Computed values

BaY2Ta2O9 [I4/mmm, #139], at 4 GPa
functional: mBJ
conduction-band effective mass: 0.54 mₑ